First-principles data

Calculations on K₃P₇S₁₉ (P1) with DFT-r2SCAN yield a magnetic moment of 0.00 μ_B/atom.